DFT results

[optB88-vdW//rev-vdW-DF2] the reaction Ru(CO)2* → Ru(CO)* + CO* on Ru(0001) precovered with 3.9 N per nm², 1.02 nm² cell (remark: this method puts whole depositions too far uphill; the search may have missed a lower arrangement of the layer): ΔE of reaction with adsorbates at infinite separation = 0.24 eV
[r2SCAN+rVV10] bare Mo(110) surface, reaction MoCp2H2 → C10H11Mo* + H* (by C-H scission; MoCp2H2 = bis(cyclopentadienyl)dihydridomolybdenum) at a full inhibitor layer of bis(dimethylamino)dimethylsilane (bound by SiMe2(NMe2)2 → SiC6H17N2* + ½ H2; 2.0 per nm²), 1.54 nm² cell (remark: not checked against measurements; the inhibitors move aside, over an unknown barrier): reaction energy with the products still adsorbed, referenced to the separated reactants = -1.03 eV
[optB88-vdW//r2SCAN+rVV10] methylated amorphous SiO₂ with 2.8 Si-CH₃/nm² and 1.4 OH/nm² (model of SiOCH), reaction O-H* + MoO2Cl2 → O-MoO2Cl* + HCl at a full inhibitor layer of butylphosphonic acid (bound by BuPO3H2 + OH* → PC4H10O3* + H2O; 0.7 per nm²), 1.45 nm² cell (remark: not checked against measurements; one patch of a glass that a learned potential made; the slab may have a lower form): reaction energy with the products still adsorbed, referenced to the separated reactants = 0.11 eV
[r2SCAN+rVV10//rev-vdW-DF2] bond scission of adsorbed BH₂F that gives BH₂* and F* on rhodium (111) (remark: not checked against measurements; the slab's lower magnetic state isn't used): ΔE of reaction with adsorbates at infinite separation = -1.05 eV
[r2SCAN+rVV10] Si(100)-(2×1), with one Cl on each dimer atom, reaction Cl* + AsH3 → AsH2* + HCl, 1.18 nm² cell (remark: not checked against measurements): reaction energy including product desorption, relative to the separated reactants = 0.32 eV